Calculated properties

Formula; Space group; System; Theory; Result
WSeTe; P63mc; -0.75% biaxial strain in the (0001) plane; LDA; "strain energy 1.605 meV per atom; average in-plane stress (tensile positive) -1.586 GPa"
ordered CdSe0.2Te0.8; #160; -; PBEsol; harmonic mean of the directional hole effective masses 0.123 m₀